Computed values

Sr2Ge3O8 (P63mc) by HSE => computed band gap 3.96 eV
MoLuO4 (No. 2) by an optimally tuned hybrid with spin-orbit coupling => computed band gap 2.39 eV